| crystal | system | method | remark | result |
|---|---|---|---|---|
| otherwise passivated Si(001)-(2×1):Cl surface | reaction In(CH3)3(g) → In(CH3)2* + CH3* (dissociative adsorption) at the two atoms of one dimer (bare Si and bare Si), 2.36 nm² surface cell | r2SCAN+rVV10 | - | change in the cell's outward dipole (with the products adsorbed, from the surface before the step) 0.35 e Å |
| (0001) surface of β-Si$_{3}$N$_{4}$ terminated by NH$_{2}$ (6.0 nm⁻²) and NH (6.0 nm⁻²) | etch step (*N)2(*NH)TiF + HF(g) + H2O(g) → (*N)2TiF2···*NH2 + H2O(g) (HF adding across the Ti-N back bond (to *NH), with H2O as the proton's relay; Ti in place of the reacting Si atom), 1.50 nm² supercell | r2SCAN+rVV10 | - | post-reaction outward dipole of the simulation cell minus that of the pre-reaction surface (any gas-phase product excluded) -0.12 e Å |
| Si0.5Ge0.5(100)-(2×1), with one H on each dimer atom | etch step (*Ge)2(*GeH)Si(OH) + H2O(g) → (*Ge)(*GeH)Si(OH)2 + *GeH (H2O breaking the Si-Ge back bond), at the Si that starts bonded to O at 1.66, Ge at 2.39, Ge at 2.39 and Ge at 2.46 Å, whose 2.39 Å bond breaks, 1.22 nm² cell | r2SCAN+rVV10 | one random arrangement of the alloy | change in outward dipole moment per cell from the initial surface to the transition state 0.16 e Å; Hirshfeld charge of the reacting Ge in the TS -0.10 e; Hirshfeld charge of the reacting Si in the TS 0.28 e; Hirshfeld charge of the reacting O in the TS -0.13 e; Hirshfeld charge of the reacting H in the TS 0.10 e; change in the slab's outward dipole per simulation cell from the unreacted surface to the products before desorption -0.02 e Å |
| α-cristobalite SiO2(101) with 4.9 F per nm² | etch step (*O)3SiF + Cl(g) → (*O)2SiClF + *O• (Cl• breaking the Si-O back bond, from the Si side), 1.63 nm² cell | r2SCAN+rVV10 | - | change in the slab's outward dipole per simulation cell from the unreacted surface to the products before desorption 0.02 e Å |
| H-covered AlN(000-1) | reaction InCH3(g) → InCH3* (adsorption of a growth species), H on three top atoms in four, 1.00 nm² cell | r2SCAN+rVV10 | - | change in the cell's outward dipole (with the molecule adsorbed, from the slab before adsorption) -0.61 e Å |